DFT results

crystal, symmetry, system, theory, remark, N(E) within ~0.4 eV of EF [states/eV per atom], electron spin polarization in an energy window around EF [%], cell spin magnetic moment [μB], max. atomic spin moment ms [μB]
MnAu2Al, P4/mmm, "neutral Mn on the Al site, calculated in a cell of 32 atoms", HSE06, not the ground state, 0.294, -19.87, 40.05, 4.460